Task: estimate the PET-MAD-S 1.6 (machine-learned potential) result for thallium tetrafluoroaluminate (TlAlF₄) (space group P4/mmm, #123).
Answer: formation energy -3.27 eV/atom

Q: What does r2SCAN give for Ti₃Ag₅ intermetallic (space group Amm2, #38)?
A: The formation energy is 0.10 eV/atom.

Q: What does r2SCAN+D3(BJ)-ATM give for gallium oxide (Ga₂O₃) (space group R3m, #160)?
A: The formation energy is -2.03 eV/atom.
When Ga2O3 (C2/m) is measured, the formation enthalpy is -1091 kJ/mol.

Q: What does HSE06 give for Ca₂GeAl (space group Cmcm, #63)?
A: The formation energy is -0.42 eV/atom.